Simulation summary

We ran r2SCAN meta-GGA on Ni at the Σ5 (001) twist grain boundary in fcc Cu (1.56 solute atoms per nm²) (remark: this method missed its lab check; the solute's site lies off the boundary plane) and found that its segregation energy at the most favorable segregation site, referenced to the lowest-energy bulk Cu site (negative means segregation is favorable) is 0.01 eV.